First-principles data

At the ωB97M-V//r2SCAN+rVV10 level, the reaction O-SiHCl2* + H2O → O-SiHCl(OH)* + HCl (co-reactant's ligand exchange; following O-H* + SiHCl3 → O-SiHCl2* + HCl; the grafted Si is bonded to one O of the surface) on amorphous SiO2 surface bearing 4.1 OH groups per nm² (in-plane supercell area 1.45 nm²) (remark: r2SCAN+rVV10 missed its lab check on barriers; one patch of a glass that a learned potential made) shows an activation barrier from the adsorbed state of 0.60 eV, a TS energy vs. separated reactants of 0.08 eV, a ΔE‡_rev (adsorbed products) of 0.64 eV and an overall barrier height, largest energy difference between any state and a later, higher one, counting desorption of 0.68 eV.

According to RPBE//r2SCAN+rVV10, the reaction Si3H8(g) + H* → SiH3* + Si2H6(g) (exchange with a surface group; the molecule's Si atom gives one of its own H atoms to the leaving group, and takes the surface's) at a surface Si atom on H-covered Si(111) (1.15 nm² cell) (remark: not checked against measurements; a higher saddle may lie on the way) has an activation barrier from the adsorbed state of 1.86 eV, a TS energy vs. separated reactants of 2.06 eV, a ΔE‡_rev (adsorbed products) of 1.91 eV and an overall barrier height, largest energy difference between any state and a later, higher one, counting desorption of 2.06 eV.